Computed values

crystal	symmetry	theory	remark	ΔE_mix vs. P4/mmm Ca5Ag and P4/mmm Ca5Cu [meV/atom]
Ca10CuAg	No. 139	BLYP	doubtful: it includes the strain energy of another functional's geometry	2.441